crystal	symmetry	case	functional	remark	result
Au3Cu3Ga	P63/m, #176	(0001) surface plane, 11.2 Å film	DFT-r2SCAN	-	specific surface energy 0.99 J/m^2
ZnCPN	Fdd2, #43	-	BLYP	-	computed energy gap 1.74 eV
SrRhO4	C2/c, #15	-	PBEsol+DMFT	-	largest paramagnetic-state d-shell local moment at long times 0.513 Bohr magnetons; largest instantaneous d-shell magnetic moment 1.602 Bohr magnetons; quasiparticle mass enhancement factor m*/mb 1.319
CsTeSe3	P21/c, #14	(001) surface plane, 19.6 Å film	DFT-r2SCAN	-	ionization potential 3.98 eV
ordered Cd0.8Zn0.2Te	I-4m2, #119	neutral Zn on the Cd site (site 1 of 2), 30-atom cell, from the pure elements	DFT-PBEsol	-	energy of formation -0.01 eV
SnSiS2Te2	P21, #4	-	PET-OMat-S+D3(BJ) (machine-learned potential)	-	B0 14 GPa
NiCuSb2	P-3m1	(11-20) surface, 6.1 Å film	DFT-PBEsol	-	N(E) within ~0.2 eV of EF 0.546 states/eV per atom
Ag6SiSO8	I41/amd	Nb substituting for Ag (5-fold site), 1 in 12	N12	doubtful: it includes the strain energy of another functional's geometry	substitution energy -1.82 eV
ordered Sn0.25Ge0.75Te	Amm2, #38	-	vdW-DF	-	formation energy per atom -0.12 eV atom⁻¹
In3Ga2N5	I-4m2	Sc substituting for In (site 2 of 2), 1 in 15	HISS	-	computed largest eigenvalue gap in the neighborhood of the Fermi level 2.012 eV; computed electronic gap between occupied and empty levels 2.012 eV
HfTa2Pt2S10	P-1, #2	substitutional As on the S site (next to 1 Hf and 2 Ta), 1 in 20	HSE06+D3(BJ)	-	substitution energy 1.86 eV
PtPdNi4	F-43m, #216	neutral Pd-site vacancy, 24-atom cell	DFT-r2SCAN	doubtful: the result may have an error that comes from the set-up or the analysis	mean radial displacement of the defect's first coordination shell (positive outward) -0.040 Å
NbW2	P-3m1	(10-10) surface, 7.8 Å film	DFT-r2SCAN	-	N(E) within ~0.2 eV of EF 0.889 states/eV per atom
Sc2FeAg	P4/mmm, #123	(110) surface plane, 6.6 Å film	DFT-HSE06	doubtful	WF 3.69 eV
Ti2GaN	P63/mmc	Ag substituting for Ti, 1 in 16	DFT-r2SCAN	-	lattice parameter a 3.010 Å; unit-cell parameter c 13.35 Å; average distance from the impurity site to the 3 nearest atoms 2.530 Å; relative change in volume per atom 1.505 %
Rh3Cu5	R-3m, #166	neutral N interstitial, 32-atom cell, Rh-rich	vdW-DF-C09	doubtful: it includes the strain energy of another functional's geometry	energy of formation -0.04 eV
Mn4CuO8	C2/m, #12	(100) surface plane, 7.6 Å film	DFT-PBEsol	-	avg. NN distance rNN 1.840 Å; film thickness measured between the outermost atomic centers 6.602 Å; minimum distance between any two atoms 1.791 Å
A15 Nb3Ir	-	substitutional Pb on the Ir site, 1 in 8	optB88-vdW	doubtful: it includes the strain energy of another functional's geometry	substitution energy 3.06 eV
Pb5CdSe3Te3	P1, #1	substitutional Sb on the Te site (next to 1 Cd and 5 Pb), 1 in 6	DFT-PBEsol	-	substitution energy 1.29 eV
Mg6CdZnS8	P4/mmm, #123	neutral Cd on the Mg site (site 1 of 3), 32-atom cell, from the pure elements	DFT-r2SCAN	-	energy of formation 2.02 eV
Ga2S2Se	I41md, #109	substitutional Sn on the Ga site, 1 in 12	HISS	-	computed largest eigenvalue gap in the neighborhood of the Fermi level 1.348 eV; computed electronic gap between occupied and empty levels 1.210 eV; total magnetization of the cell 1 Bohr magnetons; maximum local spin moment 0.239 Bohr magnetons
Hf3Ge2	P4/mbm, #127	substitutional Co on the Hf site (4-fold site), 1 in 18	BEEF-vdW	doubtful: it includes the strain energy of another functional's geometry	substitution energy 1.57 eV
La2Pd4InSi3	P-4m2, #115	neutral H interstitial, 30-atom cell, from the pure elements	DFT-PBEsol	-	energy of formation 0.08 eV
CaAu6Si2	P4/mmm, #123	neutral Si on the Au site (8-fold site), 36-atom cell	r²SCAN+SOC	-	N(E) within ~0.4 eV of EF 0.296 states/eV per atom